DFT results

Compound; Symmetry; Theory; Remark; Result
CaY2Zn9; R-3m; DFT (r2SCAN); metallic, and in good metals electrons carry most of the heat; "bulk over shear modulus 1.81; longitudinal sound speed 4.56 km/s; transverse sound speed 2.58 km/s; mean sound speed 2.86 km/s; Debye temperature 325 K; minimum lattice thermal conductivity 0.79 W/(m K)"
Th3B2C3; P2/m; DFT (r2SCAN); -; states at the Fermi level 0.30 per eV per atom
Sr2Ga7Al; P-4m2; DFT (r2SCAN); -; "states at the Fermi level per eV per atom of its element (Sr 4d) 0.13; states at the Fermi level per eV per atom of its element (Ga 4s) 0.034; states at the Fermi level per eV per atom of its element (Ga 4p) 0.15; states at the Fermi level per eV per atom of its element (Al 3p) 0.13"
In12GeBi3; P4/mmm; DFT (r2SCAN); -; "unscreened plasma energy of free electrons 7.27 eV; least unscreened plasma energy over polarisations 7.19 eV; lowest plasmon 11.27 eV; plasmonic quality −ε1/ε2 at 633 nm 1.2; sunlight absorbed by an opaque piece 16 %; daylight through a 10 nm film 13 %"